Relaxed structures from a DFT study of Cl on Se's site in MgZnSe2 (P-4m2)

They can include metastable forms and reference structures, such as a clean host or a free molecule. Learned potentials proposed many of the starting structures, and made any amorphous part.

A periodic cell (ClMg12Se23Zn12, charge +1), relaxed in r2SCAN+rVV10:
48
Lattice="-4.0806 -8.1612 -5.8158 4.0806 -8.1612 5.8158 -8.1612 4.0806 5.8158" pbc="T T T"
Zn -6.438 -6.127 -2.743
Se -2.034 -12.251 -1.522
Se -6.111 -8.18 -1.548
Se -2.052 -8.18 -1.526
Se -6.101 -4.073 -1.548
Se -2.045 -4.059 -1.522
Mg -0.005 -12.272 -0.003
Mg 0.004 -8.189 0.018
Mg -4.091 -8.133 0.014
Mg -8.149 -4.104 -0.009
Mg -4.083 -4.122 0.021
Cl -0.006 -14.286 1.422
Se -4.091 -10.192 1.506
Se 0.005 -10.25 1.529
Se -8.142 -6.134 1.513
Se 0.001 -6.118 1.506
Se -4.075 -2.053 1.499
Se -8.101 -2.034 1.476
Se 0.019 -1.991 1.524
Se -4.091 -6.13 1.554
Zn -6.123 -10.199 2.894
Zn -2.057 -10.177 2.87
Zn -10.169 -6.144 2.886
Zn -6.132 -6.134 2.934
Zn -2.025 -6.12 2.898
Zn -2.042 -2.07 2.864
Zn -6.081 -2.046 2.918
Zn -9.851 -2.038 3.114
Se -6.112 -12.227 4.297
Se -6.133 -8.183 4.308
Se -2.037 -8.164 4.272
Se 2.054 -8.143 4.296
Se -6.137 -4.082 4.29
Se -2.047 -4.078 4.271
Se -6.12 0.003 4.282
Mg -8.15 -12.213 5.802
Mg -0.002 -8.187 5.789
Mg -4.073 -8.128 5.792
Mg -4.087 -4.068 5.797
Mg -0.012 -4.048 5.785
Mg -8.143 0.028 5.828
Mg -4.084 -0.016 5.812
Se -4.083 -6.107 7.327
Se -0.06 -6.116 7.286
Se -4.079 -2.044 7.334
Zn -6.102 -6.092 8.707
Zn -2.075 -6.114 8.733
Zn -6.123 -2.035 8.701

A periodic cell (ClMg12Se23Zn12, charge -1), relaxed in r2SCAN+rVV10:
48
Lattice="-4.0806 -8.1612 -5.8158 4.0806 -8.1612 5.8158 -8.1612 4.0806 5.8158" pbc="T T T"
Se -6.161 -4.209 -1.696
Se -6.11 -8.071 -1.642
Se -2.082 -12.233 -1.524
Se -1.984 -8.165 -1.485
Se -2.007 -4.087 -1.463
Mg -4.146 -8.152 -0.058
Mg -8.164 -4.094 -0.116
Mg -4.196 -4.102 -0.083
Mg -8.075 -8.142 -0.042
Mg 0.034 -4.003 0.078
Mg -0.172 -12.478 0.181
Mg -0.265 -15.957 0.31
Se -0.069 -10.307 1.545
Se -4.159 -10.187 1.507
Se -8.131 -6.095 1.498
Se -4.111 -6.118 1.493
Se -0.023 -6.125 1.517
Se -7.804 -2.082 1.51
Se -3.944 -2.053 1.459
Se 0.057 -1.911 1.54
Zn -1.93 -14.369 2.045
Zn -2.128 -10.255 2.931
Zn 1.956 -10.21 2.936
Zn -10.137 -6.109 2.895
Zn -6.119 -6.132 2.923
Zn -2.081 -6.133 2.886
Zn 2.014 -6.129 2.918
Zn -1.965 -1.999 2.948
Zn -6.173 -10.214 2.961
Zn -5.862 -2.032 2.952
Zn -9.601 -2.034 3.149
Se -2.138 -8.178 4.257
Se 1.974 -8.162 4.304
Se -6.252 -8.138 4.317
Se -6.086 -4.087 4.319
Se -2.075 -4.082 4.253
Se -6.108 -0.002 4.339
Se -6.31 -12.22 4.39
Mg -4.171 -8.201 5.817
Mg -0.104 -8.119 5.811
Mg -0.068 -4.098 5.821
Mg -8.113 -4.153 5.875
Mg -4.062 -4.104 5.856
Cl -6.93 -10.1 7.021
Se -0.337 -6.106 7.32
Se -4.11 -2.026 7.332
Se -4.214 -6.159 7.353
Zn -2.232 -6.079 8.814

A periodic cell (ClMg12Se23Zn12, charge -3), relaxed in r2SCAN+rVV10:
48
Lattice="-4.0806 -8.1612 -5.8158 4.0806 -8.1612 5.8158 -8.1612 4.0806 5.8158" pbc="T T T"
Mg -4.317 -7.79 -5.319
Zn -6.023 -6.711 -3.579
Zn -2.134 -10.315 -2.924
Se -6.13 -4.279 -1.753
Se -2.217 -8.316 -1.618
Se -2.196 -3.88 -1.593
Se -2.013 -12.281 -1.411
Se -6.208 -8.295 -1.446
Mg -8.133 -4.158 -0.177
Mg -0.126 -4.272 -0.137
Mg -4.199 -4.014 -0.113
Mg -4.14 -8.234 -0.025
Se -0.126 -9.983 1.401
Se -4.031 -6.1 1.418
Se -7.912 -2.154 1.372
Se 0.004 -2.124 1.417
Se -8.181 -6.122 1.508
Se -4.028 -2.045 1.534
Se -4.164 -10.227 1.582
Se 0.028 -6.08 1.696
Zn -6.07 -6.074 2.786
Zn -2.065 -10.287 2.926
Zn 1.822 -10.06 2.887
Zn -2.064 -6.166 2.936
Zn -1.955 -2.072 2.885
Zn -6.053 -2.028 2.943
Zn -6.197 -10.261 2.979
Zn 2.033 -6.163 3.064
Zn -8.963 -1.993 3.743
Se -6.093 -8.084 4.162
Se -2.082 -8.207 4.298
Se -6.068 -4.124 4.278
Se -2.058 -4.113 4.301
Se -6.118 0.047 4.307
Se 2.027 -8.155 4.393
Se -6.339 -12.205 4.457
Mg -8.277 -3.757 5.62
Mg -4.146 -8.225 5.833
Mg -8.055 -7.993 5.803
Mg -4.084 -4.123 5.842
Mg -0.038 -8.111 5.885
Mg -0.042 -4.105 5.865
Mg -4.122 -0.034 5.861
Cl -7.166 -9.797 6.98
Se -4.257 -6.156 7.345
Se -0.322 -6.087 7.381
Se -4.153 -2.085 7.388
Zn -2.274 -6.026 8.816

A periodic cell (ClMg12Se23Zn12, charge -2, atomic moments summing to 0.4 μB), relaxed in r2SCAN+rVV10 with forces of up to 0.15 eV/Å left:
48
Lattice="-4.0806 -8.1612 -5.8158 4.0806 -8.1612 5.8158 -8.1612 4.0806 5.8158" pbc="T T T"
Se -6.14 -4.214 -1.719
Se -6.105 -8.065 -1.648
Se -2.083 -12.205 -1.522
Se -2.002 -8.189 -1.508
Se -2.027 -4.047 -1.473
Mg -4.13 -8.164 -0.069
Mg -8.141 -4.115 -0.139
Mg -4.184 -4.067 -0.088
Mg 0.015 -8.211 0.031
Mg -8.069 -8.142 -0.041
Mg 0.007 -4.025 0.049
Mg -0.204 -12.594 0.209
Mg -0.242 -15.868 0.292
Se -7.733 -2.105 1.437
Se -0.084 -10.324 1.477
Se -4.172 -10.185 1.518
Se -8.147 -6.099 1.502
Se -4.114 -6.112 1.476
Se 0.012 -6.123 1.535
Se -3.94 -2.042 1.485
Se 0.041 -1.889 1.462
Zn -1.886 -14.338 2.094
Zn -2.103 -10.251 2.908
Zn 1.892 -10.2 2.949
Zn -10.202 -6.107 2.889
Zn -6.123 -6.14 2.92
Zn -2.067 -6.127 2.864
Zn -1.926 -1.987 2.923
Zn -6.183 -10.202 2.973
Zn 2.046 -6.123 2.993
Zn -5.865 -2.033 2.966
Zn -9.402 -2.024 3.255
Se -2.137 -8.169 4.238
Se -2.071 -4.071 4.24
Se 1.979 -8.174 4.318
Se -6.269 -8.138 4.325
Se -6.088 -4.092 4.322
Se -6.105 0.005 4.34
Se -6.297 -12.216 4.387
Mg -4.177 -8.209 5.809
Mg -0.103 -8.133 5.8
Mg -0.063 -4.086 5.81
Mg -4.058 -4.116 5.854
Cl -6.853 -10.085 7.11
Se -0.324 -6.106 7.301
Se -4.106 -2.03 7.323
Se -4.233 -6.166 7.36
Zn -2.225 -6.074 8.8

A periodic cell (ClMg12Se23Zn12, atomic moments summing to 0.5 μB), relaxed in r2SCAN+rVV10:
48
Lattice="-4.0806 -8.1612 -5.8158 4.0806 -8.1612 5.8158 -8.1612 4.0806 5.8158" pbc="T T T"
Zn -6.227 -6.295 -3.15
Se -6.125 -4.202 -1.639
Se -2.025 -12.249 -1.495
Se -6.149 -8.203 -1.509
Se -2.023 -8.137 -1.531
Se -2.024 -4.056 -1.511
Mg -8.137 -4.113 -0.075
Mg -4.135 -4.099 -0.053
Mg -4.105 -8.158 -0.017
Mg 0.017 -4.028 0.037
Mg -0.07 -16.194 0.12
Cl 0.633 -14.148 1.294
Se -4.102 -10.205 1.508
Se -0.036 -10.214 1.536
Se -8.147 -6.113 1.515
Se -4.064 -6.116 1.498
Se 0.006 -6.103 1.524
Se -8 -2.055 1.465
Se -4.02 -2.058 1.487
Se 0.037 -1.974 1.556
Zn -2.09 -10.26 2.917
Zn -6.131 -10.226 2.906
Zn 1.994 -10.164 2.919
Zn -10.154 -6.122 2.916
Zn -6.095 -6.107 2.873
Zn -2.039 -6.142 2.9
Zn 2.036 -6.124 2.915
Zn -2.018 -2.053 2.919
Zn -6.011 -2.034 2.906
Zn -9.803 -2.004 3.044
Se -6.094 -8.148 4.243
Se -6.201 -12.221 4.349
Se -2.046 -8.193 4.256
Se 2.026 -8.135 4.331
Se -6.112 -4.079 4.279
Se -2.048 -4.101 4.268
Se -6.131 -0.002 4.3
Mg -8.102 -8.109 5.775
Mg -4.07 -8.144 5.794
Mg -0.038 -8.138 5.833
Mg -8.139 -4.079 5.832
Mg -4.075 -4.083 5.811
Mg -0.028 -4.092 5.815
Mg -4.086 -0.015 5.83
Se -4.181 -6.122 7.334
Se -0.249 -6.108 7.324
Se -4.096 -2.056 7.354
Zn -2.195 -6.093 8.768

A periodic cell (ClMg12Se23Zn12, atomic moments summing to 0.5 μB), relaxed in r2SCAN+rVV10 with forces of up to 0.17 eV/Å left:
48
Lattice="-4.0806 -8.1612 -5.8158 4.0806 -8.1612 5.8158 -8.1612 4.0806 5.8158" pbc="T T T"
Mg -4.071 -8.178 -5.803
Zn -6.268 -6.142 -2.834
Se -2.067 -8.256 -1.558
Se -6.049 -8.179 -1.552
Se -6.06 -4.103 -1.553
Se -2.072 -4.005 -1.556
Se -2.006 -12.252 -1.51
Mg -4.051 -12.222 0.003
Mg 0.007 -12.244 0.027
Mg -8.093 -8.182 0
Mg -4.029 -8.172 0.022
Mg -8.095 -4.125 0.006
Mg -4.036 -4.102 0.027
Cl -0.203 -14.292 1.401
Se 0.017 -10.177 1.491
Se -8.083 -6.156 1.536
Se -8.025 -2.063 1.457
Se -4.007 -2.055 1.541
Se 0.061 -2.081 1.477
Se -4.064 -10.209 1.558
Se -4.031 -6.141 1.553
Se 0.052 -6.122 1.593
Zn -6.097 -10.211 2.939
Zn -2 -10.192 2.895
Zn -10.151 -6.173 2.875
Zn -1.985 -6.122 2.936
Zn -6.046 -2.056 2.928
Zn -1.955 -2.074 2.874
Zn -6.065 -6.154 2.953
Zn -9.11 -2.05 3.654
Se -6.094 -12.231 4.343
Se -2.011 -8.171 4.298
Se 2.066 -8.151 4.308
Se -6.056 -4.113 4.302
Se -2.001 -4.074 4.302
Se -6.044 0.002 4.299
Se -6.1 -8.197 4.353
Mg -8.156 -0.094 5.75
Mg 0.019 -8.191 5.826
Mg -4.033 -8.147 5.844
Mg -4.034 -4.084 5.832
Mg -8.161 -4.002 5.761
Se -0.034 -6.119 7.325
Se -4.052 -6.111 7.364
Se -4.037 -2.047 7.358
Zn -6.117 -6.077 8.706
Zn -2.036 -6.119 8.768
Zn -6.071 -2.04 8.753

A periodic cell (ClMg12Se23Zn12, charge -1), relaxed in r2SCAN+rVV10:
48
Lattice="-4.0806 -8.1612 -5.8158 4.0806 -8.1612 5.8158 -8.1612 4.0806 5.8158" pbc="T T T"
Zn -6.49 -6.236 -2.777
Zn -1.924 -10.179 -2.718
Se -2.024 -8.018 -1.675
Se -6.123 -4.137 -1.59
Se -6.121 -8.239 -1.467
Se -1.994 -3.988 -1.47
Se -1.835 -12.275 -1.398
Mg -3.944 -8.187 -0.078
Mg -3.986 -12.279 -0.036
Mg -8.145 -4.092 -0.005
Mg -4.059 -4.091 -0.05
Mg 0.01 -4.085 0.044
Mg -0.092 -0.141 -0.007
Cl -0.737 -14.555 1.307
Se -4.106 -10.234 1.47
Se -0.074 -10.187 1.468
Se 0.04 -6.157 1.519
Se -8.159 -6.139 1.502
Se -4.032 -6.137 1.456
Se -7.902 -2.106 1.506
Se -3.967 -2.064 1.516
Se 0.13 -2.076 1.61
Zn -10.176 -1.057 2.036
Zn -6.085 -6.114 2.807
Zn -6.139 -10.222 2.865
Zn -2.079 -10.199 2.858
Zn 1.918 -10.184 2.902
Zn -2.012 -6.16 2.876
Zn -5.971 -2.09 2.936
Zn -1.949 -2.089 2.893
Zn 2.054 -6.076 2.953
Se -6.114 -8.154 4.145
Se -6.173 -12.227 4.34
Se -2.095 -8.185 4.286
Se 1.983 -8.153 4.272
Se -6.077 -4.14 4.3
Se -1.986 -4.13 4.292
Se -6.111 -0.031 4.323
Mg -8.231 -4.082 5.709
Mg -4.185 -8.263 5.806
Mg -0.051 -8.191 5.811
Mg -4.046 -4.172 5.813
Mg -4.09 -0.05 5.863
Mg -7.839 -8.354 6.059
Se -4.173 -6.195 7.343
Se -0.211 -6.137 7.334
Se -4.105 -2.122 7.323
Zn -2.194 -6.141 8.775

A periodic cell (ClMg12Se23Zn12, charge +1), relaxed in r2SCAN+rVV10 with forces of up to 0.10 eV/Å left:
48
Lattice="-4.0806 -8.1612 -5.8158 4.0806 -8.1612 5.8158 -8.1612 4.0806 5.8158" pbc="T T T"
Zn -6.315 -6.133 -2.795
Se -2 -12.258 -1.512
Se -6.051 -8.175 -1.536
Se -1.988 -8.196 -1.494
Se -6.054 -4.09 -1.532
Se -1.986 -4.072 -1.493
Mg -4.052 -12.222 -0.009
Mg -8.095 -8.179 0.015
Mg -4.038 -8.146 0.036
Mg -8.101 -4.122 0.009
Mg -4.037 -4.129 0.038
Cl -0.085 -14.295 1.437
Se -4.048 -10.203 1.529
Se -8.083 -6.142 1.54
Se 0.046 -6.13 1.527
Se -8.041 -2.051 1.503
Se -4.015 -2.059 1.519
Se 0.075 -1.994 1.543
Se 0.049 -10.269 1.555
Se -4.042 -6.139 1.572
Zn -6.079 -10.208 2.918
Zn -2.015 -10.196 2.902
Zn -10.111 -6.148 2.905
Zn -1.982 -6.128 2.919
Zn -6.011 -2.055 2.943
Zn -1.981 -2.065 2.894
Zn -6.074 -6.139 2.963
Zn -9.729 -2.054 3.192
Se -6.076 -12.233 4.328
Se -6.092 -8.194 4.337
Se -2.004 -8.174 4.292
Se 2.081 -8.159 4.303
Se -6.08 -4.09 4.32
Se -2.002 -4.082 4.289
Se -6.062 -0.008 4.311
Mg -8.131 -12.232 5.81
Mg -8.141 -8.191 5.82
Mg 0.03 -8.19 5.809
Mg -4.033 -8.141 5.823
Mg -4.028 -4.081 5.829
Mg -8.094 -4.126 5.869
Mg -8.081 0.023 5.86
Se -0.014 -6.123 7.31
Se -4.029 -6.12 7.357
Se -4.029 -2.049 7.353
Zn -6.054 -6.115 8.725
Zn -6.076 -2.047 8.716
Zn -2.019 -6.123 8.766

A periodic cell (ClMg12Se23Zn12, charge -1), relaxed in r2SCAN+rVV10 with forces of up to 0.12 eV/Å left:
48
Lattice="-4.0806 -8.1612 -5.8158 4.0806 -8.1612 5.8158 -8.1612 4.0806 5.8158" pbc="T T T"
Mg -4.034 -8.2 -5.739
Zn -6.333 -6.151 -2.821
Se -2.101 -8.294 -1.624
Se -6.049 -8.196 -1.577
Se -6.062 -4.102 -1.586
Se -2.132 -3.963 -1.591
Se -1.949 -12.261 -1.461
Mg -4.031 -12.197 -0.02
Mg -8.068 -8.175 0.006
Mg -4.004 -8.18 -0.029
Mg -8.087 -4.144 -0.018
Mg -4.038 -4.054 0.021
Mg 0.059 -12.217 0.085
Cl -0.165 -14.293 1.399
Se 0.013 -10.078 1.446
Se 0.04 -2.176 1.433
Se -8.094 -2.077 1.368
Se -8.082 -6.161 1.541
Se -4.005 -6.144 1.512
Se -4.077 -10.195 1.55
Se -4.125 -2.058 1.609
Se 0.093 -6.116 1.688
Zn -1.992 -2.088 2.812
Zn -6.099 -10.211 2.949
Zn -1.987 -10.181 2.857
Zn 1.99 -10.119 2.922
Zn -10.198 -6.215 2.878
Zn -6.034 -6.177 2.922
Zn -1.981 -6.112 2.945
Zn -6.266 -2.059 3.053
Zn -8.883 -2.045 3.786
Se -6.1 -12.231 4.339
Se -6.092 -8.197 4.345
Se -2.005 -8.172 4.292
Se -6.006 -4.188 4.309
Se -1.996 -4.059 4.307
Se -5.993 0.075 4.305
Se 2.092 -8.143 4.379
Mg -8.169 -3.85 5.669
Mg -8.169 -0.24 5.656
Mg 0.011 -8.235 5.846
Mg -4.024 -8.145 5.838
Mg -4.017 -4.097 5.85
Se -0.035 -6.109 7.284
Se -4.072 -6.115 7.381
Se -4.038 -2.048 7.366
Zn -2.038 -6.095 8.749
Zn -6.041 -2.048 8.823

A periodic cell (ClMg12Se23Zn12, charge -3), relaxed in r2SCAN+rVV10:
48
Lattice="-4.0806 -8.1612 -5.8158 4.0806 -8.1612 5.8158 -8.1612 4.0806 5.8158" pbc="T T T"
Zn -1.935 -10.159 -2.68
Zn -7.474 -6.157 -2.043
Se -5.953 -4.016 -1.66
Se -2.017 -7.988 -1.627
Se -6.015 -8.314 -1.532
Se -1.962 -4.019 -1.495
Se -1.873 -12.287 -1.416
Mg -8.058 -4.34 -0.168
Mg -3.986 -8.174 -0.07
Mg -8.114 -7.927 -0.114
Mg -4.03 -4.037 -0.062
Mg -3.998 -12.259 -0.015
Mg -0.11 -0.061 -0.016
Cl -0.99 -14.594 1.186
Se -0.031 -10.229 1.368
Se -7.877 -2.243 1.389
Se -4.056 -10.205 1.503
Se 0.041 -6.154 1.515
Se -4.046 -6.107 1.479
Se 0.187 -2.067 1.542
Se -3.91 -2.028 1.51
Se -8.12 -6.123 1.702
Zn -10.225 -1.37 2.079
Zn 1.934 -10.257 2.827
Zn -6.142 -10.152 2.843
Zn -1.976 -10.164 2.872
Zn -6.039 -6.137 2.941
Zn -2.015 -6.14 2.88
Zn -5.979 -2.117 2.851
Zn -1.869 -2.095 2.901
Se 1.996 -8.206 4.162
Se -6.227 -12.136 4.315
Se -6.09 -8.178 4.27
Se -2.046 -8.149 4.256
Se -6 -4.098 4.326
Se -1.973 -4.127 4.271
Se -6.161 -0.107 4.267
Mg -8.172 -4.074 5.693
Mg -4.081 -8.298 5.837
Mg 0.015 -8.162 5.777
Mg -8.136 -0.018 5.829
Mg -3.983 -4.106 5.868
Mg -7.909 -8.553 6.163
Se -0.284 -6.129 7.219
Se -4.076 -1.951 7.24
Se -4.131 -6.189 7.333
Zn -6.059 -1.998 8.717
Zn -2.123 -6.121 8.826

A periodic cell (ClMg12Se23Zn12, atomic moments summing to 0.5 μB), relaxed in r2SCAN+rVV10:
48
Lattice="-4.0806 -8.1612 -5.8158 4.0806 -8.1612 5.8158 -8.1612 4.0806 5.8158" pbc="T T T"
Zn -6.462 -6.144 -2.803
Se -2.026 -12.255 -1.554
Se -2.013 -8.14 -1.553
Se -6.122 -4.102 -1.564
Se -6.109 -8.178 -1.547
Se -2.024 -4.108 -1.535
Mg -8.147 -8.177 0.006
Mg -4.038 -8.149 -0.029
Mg -8.144 -4.077 0.015
Mg -4.06 -4.104 -0.025
Mg -0.004 -4.064 -0.005
Cl -0.592 -14.32 1.233
Se -0.011 -10.272 1.511
Se -4.098 -10.205 1.493
Se -8.126 -6.134 1.519
Se -4.078 -6.13 1.52
Se 0.012 -6.135 1.49
Se -3.997 -2.053 1.492
Se -7.952 -2.045 1.493
Se 0.063 -2.004 1.524
Zn -10.112 -2.028 2.725
Zn -6.118 -10.213 2.896
Zn -2.064 -10.211 2.866
Zn 2.013 -10.247 2.914
Zn -10.145 -6.102 2.925
Zn -6.105 -6.131 2.92
Zn -2.017 -6.128 2.869
Zn -5.993 -2.053 2.913
Zn -1.985 -2.063 2.866
Se -2.036 -8.173 4.242
Se 2.026 -8.178 4.249
Se -6.126 -12.234 4.309
Se -6.114 -8.193 4.302
Se -6.097 -4.097 4.298
Se -2.024 -4.091 4.259
Se -6.105 -0.007 4.301
Mg -8.162 -8.214 5.8
Mg -4.047 -8.183 5.809
Mg -0.01 -8.187 5.782
Mg 4.049 -8.175 5.781
Mg -8.162 -4.125 5.803
Mg -4.054 -4.1 5.805
Mg 0.01 -4.078 5.781
Se -4.128 -6.137 7.328
Se -0.15 -6.129 7.297
Se -4.069 -2.061 7.331
Zn -2.141 -6.133 8.745
Zn -6.122 -2.052 8.693

A periodic cell (ClMg12Se23Zn12, charge -1), relaxed in r2SCAN+rVV10:
48
Lattice="-4.0806 -8.1612 -5.8158 4.0806 -8.1612 5.8158 -8.1612 4.0806 5.8158" pbc="T T T"
Zn -6.115 -6.813 -3.71
Se -6.133 -4.252 -1.684
Se -2.049 -12.275 -1.475
Se -6.164 -8.216 -1.471
Se -2.034 -8.139 -1.52
Se -2.03 -4.055 -1.491
Mg -8.145 -4.116 -0.135
Mg -4.191 -4.056 -0.083
Mg -8.169 -8.169 0.029
Mg -4.13 -8.155 -0.002
Mg 0.014 -8.152 0.019
Mg -0.003 -4.01 0.066
Mg -0.33 -16.021 0.35
Se -4.137 -10.192 1.546
Se -0.103 -10.205 1.522
Se -8.154 -6.094 1.52
Se -4.06 -6.082 1.481
Se -0.024 -6.101 1.53
Se -7.918 -2.091 1.491
Se -3.972 -2.035 1.499
Se 0.052 -1.978 1.575
Zn 1.932 -10.198 2.883
Zn -2.064 -6.164 2.92
Zn 2.005 -6.163 2.927
Zn -10.161 -6.136 2.927
Zn -6.086 -6.072 2.851
Zn -5.943 -2.008 2.926
Zn -6.172 -10.254 2.952
Zn -2.125 -10.292 2.989
Zn -1.974 -2.057 2.974
Zn -9.743 -1.996 3.075
Se -6.092 -8.107 4.208
Se -2.052 -8.196 4.291
Se 1.979 -8.194 4.265
Se -6.1 -4.065 4.3
Se -2.051 -4.125 4.294
Se -6.149 0.011 4.334
Se -6.337 -12.186 4.465
Mg -4.093 -8.185 5.813
Mg -8.105 -8.076 5.757
Mg -4.073 -4.105 5.843
Mg -0.01 -8.075 5.868
Mg -0.045 -4.099 5.872
Cl -7.235 -9.883 7.058
Se -4.212 -6.157 7.345
Se -0.341 -6.073 7.394
Se -4.123 -2.059 7.363
Zn -2.261 -6.027 8.85

A periodic cell (ClMg12Se23Zn12, charge -1), relaxed in r2SCAN+rVV10:
48
Lattice="-4.0806 -8.1612 -5.8158 4.0806 -8.1612 5.8158 -8.1612 4.0806 5.8158" pbc="T T T"
Se -6.101 -8.061 -1.654
Se -6.152 -4.202 -1.698
Se -2.08 -12.231 -1.525
Se -1.97 -8.163 -1.49
Se -1.992 -4.088 -1.467
Mg -4.134 -8.146 -0.067
Mg -8.157 -4.097 -0.122
Mg -4.182 -4.103 -0.088
Mg -8.069 -8.143 -0.049
Mg 0.046 -4.002 0.077
Mg -0.204 -12.506 0.22
Mg -0.252 -15.952 0.31
Se -3.93 -2.051 1.448
Se -4.159 -10.178 1.502
Se -8.128 -6.096 1.491
Se -4.108 -6.118 1.491
Se -0.018 -6.127 1.513
Se -7.785 -2.083 1.5
Se 0.068 -1.906 1.534
Se -0.063 -10.308 1.551
Zn -1.912 -14.342 2.07
Zn -2.127 -10.246 2.927
Zn 1.964 -10.205 2.939
Zn -10.129 -6.11 2.893
Zn -6.119 -6.138 2.921
Zn -2.077 -6.128 2.881
Zn 2.017 -6.125 2.915
Zn -5.846 -2.034 2.943
Zn -1.954 -1.993 2.938
Zn -6.17 -10.202 2.965
Zn -9.565 -2.035 3.15
Se -2.075 -4.073 4.247
Se -2.143 -8.171 4.254
Se 1.981 -8.154 4.308
Se -6.269 -8.134 4.321
Se -6.083 -4.086 4.313
Se -6.101 -0.004 4.33
Se -6.303 -12.218 4.385
Mg -4.183 -8.203 5.812
Mg -0.106 -8.116 5.804
Mg -0.069 -4.091 5.815
Mg -8.105 -4.16 5.874
Mg -4.061 -4.105 5.853
Cl -6.904 -10.099 7.017
Se -0.318 -6.102 7.315
Se -4.105 -2.026 7.328
Se -4.207 -6.16 7.353
Zn -2.217 -6.075 8.806

A periodic cell (ClMg12Se23Zn12, atomic moments summing to 0.5 μB), relaxed in r2SCAN+rVV10:
48
Lattice="-4.0806 -8.1612 -5.8158 4.0806 -8.1612 5.8158 -8.1612 4.0806 5.8158" pbc="T T T"
Zn -6.226 -6.255 -3.145
Se -6.123 -4.183 -1.624
Se -2.023 -12.247 -1.5
Se -6.138 -8.183 -1.523
Se -2.015 -8.14 -1.531
Se -2.021 -4.056 -1.51
Mg -8.13 -4.103 -0.064
Mg -4.1 -8.15 -0.023
Mg -4.128 -4.096 -0.048
Mg -0.036 -16.22 0.085
Cl 0.637 -14.181 1.29
Se -4.095 -10.198 1.5
Se -0.031 -10.22 1.537
Se -8.137 -6.112 1.51
Se -4.06 -6.114 1.501
Se 0.012 -6.108 1.523
Se -4.017 -2.051 1.485
Se -7.996 -2.046 1.47
Se 0.041 -1.979 1.554
Zn -2.089 -10.254 2.915
Zn -6.121 -10.217 2.897
Zn 1.999 -10.165 2.919
Zn -10.145 -6.122 2.911
Zn -6.091 -6.109 2.878
Zn -2.032 -6.132 2.9
Zn -6.005 -2.032 2.906
Zn -2.018 -2.04 2.916
Zn -9.805 -2.004 3.044
Se -6.173 -12.22 4.33
Se -2.04 -8.186 4.251
Se -6.093 -8.15 4.25
Se 2.033 -8.133 4.329
Se -6.104 -4.078 4.279
Se -2.039 -4.089 4.263
Se -6.12 0 4.298
Mg -8.106 -8.127 5.785
Mg -4.063 -8.141 5.792
Mg -0.034 -8.136 5.828
Mg -8.13 -4.086 5.831
Mg -4.065 -4.078 5.807
Mg -0.021 -4.09 5.814
Mg -8.135 0.046 5.849
Mg -4.072 -0.011 5.822
Se -4.178 -6.117 7.329
Se -0.246 -6.107 7.319
Se -4.088 -2.051 7.348
Zn -6.117 -2.041 8.726
Zn -2.192 -6.099 8.76

A periodic cell (ClMg24Se47Zn24, charge +1), relaxed in r2SCAN+rVV10:
96
Lattice="0 8.1612 11.6317 8.1612 -12.2419 0 8.1612 12.2419 0" pbc="T T T"
Mg 8.166 -4.109 0.006
Mg 8.171 -0.021 0.003
Mg 8.165 4.099 -0.001
Mg 8.169 8.183 0.007
Cl 8.149 -10.203 1.426
Se 8.167 -6.176 1.533
Se 8.165 -2.064 1.529
Se 4.098 -2.045 1.534
Se 12.236 -2.045 1.526
Se 4.134 2.039 1.497
Se 8.164 2.04 1.513
Se 12.198 2.041 1.488
Se 4.098 6.123 1.533
Se 8.166 6.138 1.529
Se 12.233 6.124 1.53
Se 8.17 10.249 1.533
Zn 6.11 -6.105 2.887
Zn 10.222 -6.101 2.891
Zn 6.135 -2.052 2.916
Zn 10.199 -2.049 2.908
Zn 6.169 2.041 2.932
Zn 10.164 2.041 2.926
Zn 6.135 6.123 2.913
Zn 10.197 6.124 2.913
Zn 6.112 10.175 2.883
Zn 10.223 10.177 2.895
Zn 2.388 2.043 3.121
Zn 13.963 2.035 3.097
Se 6.126 -4.096 4.294
Se 10.208 -4.088 4.293
Se 2.04 -0.016 4.294
Se 6.117 -0.005 4.289
Se 10.209 -0.005 4.285
Se 14.294 -0.02 4.287
Se 2.044 4.099 4.3
Se 6.123 4.083 4.296
Se 10.214 4.079 4.29
Se 14.294 4.09 4.292
Se 6.131 8.167 4.29
Se 10.205 8.165 4.295
Mg 8.167 -4.075 5.818
Mg 4.101 -0.016 5.847
Mg 8.164 -0.001 5.817
Mg 12.228 -0.015 5.836
Mg 8.17 4.074 5.828
Mg 12.231 4.084 5.848
Mg 8.166 8.147 5.824
Mg 12.246 8.145 5.822
Mg 4.089 8.158 5.818
Mg 4.107 4.093 5.855
Mg 8.163 12.26 5.851
Mg 8.166 16.314 5.855
Se 8.17 -6.113 7.345
Se 8.164 -2.039 7.345
Se 8.166 2.029 7.349
Se 8.164 6.111 7.348
Se 4.09 10.193 7.348
Se 8.164 10.201 7.331
Se 12.239 10.185 7.348
Se 4.088 2.033 7.353
Se 12.244 2.029 7.352
Se 4.082 6.131 7.364
Se 12.259 6.121 7.365
Se 8.161 14.287 7.359
Zn 6.122 -2.045 8.714
Zn 10.207 -2.044 8.712
Zn 6.132 2.035 8.735
Zn 10.199 2.033 8.736
Zn 2.04 6.123 8.741
Zn 6.133 6.113 8.737
Zn 10.204 6.103 8.727
Zn 14.298 6.119 8.741
Zn 6.131 10.198 8.725
Zn 10.197 10.194 8.725
Zn 6.12 14.286 8.736
Zn 10.207 14.289 8.729
Se 6.124 -0.023 10.119
Se 10.204 -0.023 10.122
Se 2.044 4.083 10.112
Se 6.126 4.071 10.115
Se 10.207 4.067 10.115
Se 14.291 4.082 10.117
Se 2.04 8.178 10.125
Se 6.136 8.162 10.107
Se 10.203 8.151 10.098
Se 14.295 8.175 10.124
Se 6.129 12.239 10.102
Se 10.197 12.24 10.094
Mg 8.167 -4.062 11.624
Mg 8.161 -0.024 11.621
Mg 4.084 4.082 11.63
Mg 12.247 4.078 11.63
Mg 4.102 8.128 11.62
Mg 12.232 8.128 11.614
Mg 4.099 12.274 11.619
Mg 12.226 12.276 11.612
